First-principles data

Q: What does r2SCAN molecular dynamics give for the recoil ejection of Hf from the surface of chlorine-modified monoclinic HfO₂(-111) (formerly bare, O substituted by 2 Cl, 3.1 per nm²) (0 K, 1.31 nm² cell, one trajectory: Hf kicked outward along the normal with 21.91 eV, 4 Hf-O and 2 Hf-Cl bonds to the surface, 2.33 Å below the topmost atom) (remark: may be off, as the trajectory didn't conserve energy well)?
A: The potential energy gained by the system at time 10.52 fs is 1.92 eV, the potential energy gained by the system at time 22.73 fs is 4.86 eV, the potential energy gained by the system at time 36.5 fs is 6.67 eV, the potential energy gained by the system at time 49.27 fs is 8.10 eV, the potential energy gained by the system at time 67.8 fs is 10.11 eV and the potential energy gained by the system at time 89.2 fs is 13.42 eV.

Task: estimate the r2SCAN result for the B_Ge–Oᵢ pair in zinc-blende SiGe in No. 216 (an ordered alloy, charge -1, Cs symmetry, local vibrational mode: the 9th highest of 11, in a phonon gap) (remark: its lab check passed, but had no case like this).
Answer: ω_harm 289 cm^-1 and harmonic LVM frequency for ¹⁰B instead of ¹¹B at the defect B site 290 cm^-1

Q: What does ωB97M-V//ωB97X-D3(BJ) give for the prereactive complex in the gas-phase abstraction reaction of Al(C₂H₅)₃ with CF₃ forming Al(CH₃CH)(C₂H₅)₂ and CHF₃ (calculated as a doublet) (remark: not checked against measurements)?
A: The relative enthalpy ΔH at 298 K (isolated reactants taken as zero) is -83.4 kJ/mol.

Task: estimate the HSE06 result for the point defect Moᵢ in wurtzite GaN (charge +1, spin 1/2, about C3v symmetry, nucleus: Mo with 6 N at 2.25 to 2.36 Å and 6 Ga at 2.30 to 2.69 Å, part of the defect and with the most spin).
Answer: Voronoi atomic spin population ρ 0.775 electrons, net s-electron spin within the atom's projector augmented-wave sphere 0.003 electrons, integrated p spin density inside the atomic PAW sphere -0.001 electrons and atomic d spin population ρ_d (PAW sphere) 0.651 electrons

Q: What does rev-vdW-DF2 give for the band of the Hf-O stretch of OH bonded to Hf (one mode per cell) at the reacting site after the step O-H* + O-Hf(OH)3* → (O)2Hf(OH)2* + H2O (earlier: HfCl4 binds at O-H and loses Cl as HCl, then H2O replaces the grafted group's Cl with OH, releasing HCl (three times)) on hydroxylated α-Al₂O₃(0001) with a bridging OH density of 15.3 nm⁻² (cell area 1.4 nm²) (remark: such values missed their lab check in r2SCAN+rVV10; the product may have lower forms)?
A: The harmonic vibrational wavenumber ν̃ is 605 cm^-1.

Q: What does transition-state theory with Eckart tunneling on PW6B95-D3(BJ)//ωB97X-D3(BJ) give for the gas-phase reaction Al(CH₃)₃ + CH₃CH₂OH → Al(CH₃CH₂O)(CH₃)₂ + CH₄ (remark: the same calculation in ωB97M-V missed its lab check on rates; overstated, as the saddle lies below the reactants)?
A: The decadic logarithm of the reaction rate constant in cm³ per molecule per second at 100 °C in the high-pressure limit is -12.2, the decadic logarithm of the reaction rate constant in cm³ per molecule per second at 200 °C in the high-pressure limit is -12.7, the decadic logarithm of the reaction rate constant in cm³ per molecule per second at 300 °C in the high-pressure limit is -13.0 and the decadic logarithm of the reaction rate constant in cm³ per molecule per second at 400 °C in the high-pressure limit is -13.1.

Task: estimate the LAK on r2SCAN geometries result for an In atom (bonded to 6 O; 4.00 Å from the defect) at an O vacancy (charge 0; the missing O was bonded to 3 In and 1 Ga; nearest metals In at 1.7 Å, Ga at 2.1 Å, In at 2.3 Å, In at 2.4 Å and Ga at 3.0 Å) in amorphous In-Ga oxide (In:Ga = 1:2) (remark: such values missed their lab check, which had only other elements; a learned potential made the glass).
Answer: QCC C_Q for In-115 -336 MHz

Q: What does rev-vdW-DF2 give for the band of the C-O stretch of CO bonded to Ru (the lower in wavenumber of 2 such; one mode per cell) at the reacting site after the step O-Ru(C5H5)(CO)2* + H2O → O-Ru(OH)(CO)2* + CpH (earlier: RuCpEt(CO)2 binds at O-H and loses Et as C2H6) on alpha-cristobalite SiO₂ (101) surface carrying 4.9 × 10¹⁴ single silanols/cm² (cell area 1.6 nm²) (remark: such values missed their lab check in r2SCAN+rVV10; the product may have lower forms)?
A: The harmonic vibrational wavenumber ν̃ is 2008 cm^-1.

Task: estimate the r2SCAN+rVV10 result for anatase TiO2 with 3 B for Ti and 1 interstitial B in 12 formula units (lowest arrangement found, stress-free, space group P1) (remark: not checked against measurements).
Answer: normalized projection of the VBM onto O atoms 0.95, Ti-projected weight of the conduction band edge 0.91 and O-projected weight of the conduction band edge 0.08

Task: estimate the RPBE on r2SCAN geometries result for vacancy-mediated bismuth diffusion in ScAl in No. 221 (Bi on an Sc site next to an Sc vacancy, the lowest-energy complex having Bi shifted to Al's site, μ limits set by elemental references or spontaneous vacancies, other phases excluded) (remark: the same calculation in r2SCAN missed its lab check; the whole cell distorts, so it may depend on the cell's size; may not be converged with the cell's size; an upper bound; diffusion in real samples may be far faster).
Answer: activation energy of diffusion with equilibrium vacancies, Sc-rich 1.86 eV and activation energy of diffusion with equilibrium vacancies, Al-rich 1.00 eV

Q: What does HSE06 give for the Si_Ge–Hᵢ pair in diamond-cubic Ge in No. 227 (net magnetization 0 μB (q = +1), 1 μB (q = 0)) (remark: one charge is never the lowest (negative U))?
A: The E(+1/0) - E_VBM is 0.67 eV and the donor ionization energy (+1/0) is 0.12 eV.

Task: estimate the PBEsol on r2SCAN geometries result for the point defect Re_Al in RuAl in No. 221 (rich limits from the elemental reference phases or the onset of spontaneous vacancy formation, neglecting secondary compound phases) (remark: not checked against measurements).
Answer: defect formation energy of dissolved Re, Ru-rich chemical potentials, bulk Re reference -0.25 eV and defect formation energy of dissolved Re, Al-rich chemical potentials, bulk Re reference 1.00 eV

Q: What does r2SCAN+rVV10 give for B1 MgO in which 1 Mg atoms are replaced by Ga and 1 more by Li, in 16 formula units (minimum-energy configuration among those examined, no residual stress, sp. gr. I4/mmm) (remark: not checked against measurements)?
A: The ECoN(Li) is 5.9, the largest lithium shift from the ideal position is 0.00 angstrom, the avg. bond distance for Ga is 2.013 angstrom, the minimum Ga bond distance d_min is 1.972 angstrom, the ECoN(Ga) is 6 and the largest gallium shift from the ideal position is 0.00 angstrom.

Q: What does harmonic transition-state theory on r2SCAN+rVV10//rev-vdW-DF2 give for the reaction SiH2Cl2* → SiHCl2* + H* on Si-terminated PtSi(011) (axes b < a < c) precovered with 4.4 PF3 per nm² (1.58 nm² cell) (remark: the same calculation in rev-vdW-DF2 missed its lab check on clean surfaces' barriers; the layer has a lower arrangement that the search missed; the barrier may be too high, as the path starts above the reactants' lowest state; the layer rearranges into a higher form than its reference, and a lower one may exist; the search may have missed a lower arrangement of the layer)?
A: The 200 °C forward rate constant, log10(k/s⁻¹) is 4.0, the 300 °C forward rate constant, log10(k/s⁻¹) is 5.3, the 400 °C forward rate constant, log10(k/s⁻¹) is 6.3 and the decadic logarithm of the reactive sticking coefficient at 300 °C in the absence of blocking by the layer is -8.2.

Task: estimate the DD-r2SCAN result for the point defect Sr_Ga in beta-Ga₂O₃ in No. 12 (6-coordinate Ga site, mean Ga–O bond length 2.00 Å, spin-only moments 1 μB (charge +2) and 2 μB (charge +1)) (remark: the same atoms are lower as another defect; the spin is unsure; may be a broken-symmetry spin state; the host also self-traps holes; such barriers missed their lab check, and real ones can be far lower).
Answer: classical barrier for hole capture at charge state +1 (configuration-coordinate diagram) 0.02 eV and Marcus-theory energy barrier to hole capture, initial charge +1 0.02 eV

Q: What does DD-RSH-CAM give for the point defect Hf_Ga in GaAl₃P₄ in No. 215 (alloy with an ordered atomic arrangement) (remark: spin-orbit coupling matters here, and is left out; less sure for a partly filled d or f shell; this method missed its lab check)?
A: The E(+1/0) - E_VBM is 2.05 eV and the donor ionization energy (+1/0) is 0.41 eV.